Calculated properties

rev-vdW-DF2//r²SCAN+rVV10 gives the reaction [C4H9S]* + ZrCp(NMe2)3 → NMe2* + [C4H9S]Zr(C5H5)(NMe2)2 (ZrCp(NMe2)3 = (cyclopentadienyl)tris(dimethylamido)zirconium) at a full inhibitor layer of butanethiol (bound by BuSH + OH* → C4H9S* + H2O; 3.3 per nm²), less one molecule per cell, on amorphous HfO2 with 6.7 OH per nm² (1.19 nm² cell) (remark: not checked against measurements; one patch of a glass that a learned potential made) a reaction energy (from the separated reactants to the separated products) of 1.14 eV.
r²SCAN+rVV10 predicts that the reaction O-H* + Zr(NMe2)4 → O-Zr(NMe2)3* + HNMe2 (with further changes of bonds; Zr(NMe2)4 = tetrakis(dimethylamido)zirconium) on TiN(111) terminated by a full O overlayer where the next N plane would sit, with one H per three O (A = 0.93 nm² per cell) (remark: not checked against measurements; other bonds change too) has a reaction energy (from the separated reactants to the separated products) of -3.29 eV.